{"compound": "amorphous SiO2 with 1.4 free OH per nm²", "system": "one impact of a neutral 25 eV Kr atom, incident along the normal, on a line that passes 0.34 Å from O 0.6 Å below the top and 1.46 Å from Si 1.2 Å below the top, slab at 0 K, depths below the host's highest atom, negative above it", "method": "r2SCAN molecular dynamics", "remark": "one trajectory, not a mean; a learned potential made the glass", "projectile depth d(t = 59.7 fs) [Å]": 0.46, "projectile depth d(t = 79.2 fs) [Å]": 0.99, "projectile depth d(t = 149.7 fs) [Å]": 2.40, "projectile depth d(t = 250.2 fs) [Å]": 3.68, "projectile depth d(t = 398.7 fs) [Å]": 2.79, "projectile depth d(t = 560.7 fs) [Å]": 1.46}
{"compound": "fluorinated m-HfO2(-111) (18.3 F/nm²)", "system": "one impact of a neutral 25 eV Ar atom, incident at 30° from the normal, on a line that passes 1.72 Å from F 1.0 Å above the top and 1.09 Å from Hf 0.5 Å below the top, slab at 0 K, depths below the host's highest atom, negative above it", "method": "r2SCAN molecular dynamics", "remark": "one trajectory, not a mean", "projectile depth d(t = 34.3 fs) [Å]": -1.22, "projectile depth d(t = 40.3 fs) [Å]": -1.06, "projectile depth d(t = 63.5 fs) [Å]": -1.23, "projectile depth d(t = 95.8 fs) [Å]": -2.11, "projectile depth d(t = 149.5 fs) [Å]": -3.85, "projectile depth d(t = 185.5 fs) [Å]": -5.04}
{"compound": "bare Si(100), with buckled dimers (p(2×2))", "system": "one impact of a neutral 25 eV Kr atom, incident along the normal, aimed at a point 0.1 Å from the highest Si atom, on a line that passes 0.10 Å from Si at the top and 1.82 Å from Si 1.4 Å below the top, slab at 0 K, depths below the host's highest atom, negative above it", "method": "r2SCAN molecular dynamics", "remark": "one trajectory, not a mean", "projectile depth d(t = 69.8 fs) [Å]": -0.09, "projectile depth d(t = 121.3 fs) [Å]": 1.18, "projectile depth d(t = 205.3 fs) [Å]": 1.41, "projectile depth d(t = 304.3 fs) [Å]": -0.31, "projectile depth d(t = 358.3 fs) [Å]": -1.54}
{"compound": "free monolayer of h-BN", "system": "one impact of a neutral 25 eV F atom, incident along the normal, on a line that passes 0.71 Å from B at the top and 0.73 Å from N at the top, slab at 0 K, depths below the host's highest atom, negative above it", "method": "r2SCAN molecular dynamics", "remark": "one trajectory, not a mean", "projectile depth d(t = 49.5 fs) [Å]": 0.03, "projectile depth d(t = 76.5 fs) [Å]": 0.57, "projectile depth d(t = 134.2 fs) [Å]": -0.99, "projectile depth d(t = 226.3 fs) [Å]": -1.28, "projectile depth d(t = 303.9 fs) [Å]": -1.35, "projectile depth d(t = 416.8 fs) [Å]": -1.05}
{"compound": "bare W(110) slab", "system": "one impact of a neutral 50 eV Ar atom, incidence angle 55° from the surface normal, impact parameters 1.26 and 1.01 Å to two top-layer W atoms, slab at 0 K, depth measured from the topmost host atom, positive inward", "method": "r2SCAN molecular dynamics", "remark": "one trajectory, not a mean", "projectile depth d(t = 74.8 fs) [Å]": -4.27}
{"compound": "rearranged form of amorphous Si3N4 with NH2 and NH", "system": "one impact of a neutral 25 eV He atom, incident along the normal, on a line that passes 1.12 Å from N 4.2 Å below the top and 0.41 Å from Si 5.2 Å below the top, slab at 0 K, depths below the host's highest atom, negative above it", "method": "r2SCAN molecular dynamics", "remark": "the pseudopotentials make the closest collision's repulsion too low; one trajectory, not a mean; a learned potential made the glass", "projectile depth d(t = 11.7 fs) [Å]": 3.04, "projectile depth d(t = 13.7 fs) [Å]": 3.68, "projectile depth d(t = 17 fs) [Å]": 4.48, "projectile depth d(t = 21.9 fs) [Å]": 4.32, "projectile depth d(t = 31.2 fs) [Å]": 2.61, "projectile depth d(t = 44 fs) [Å]": 0.76}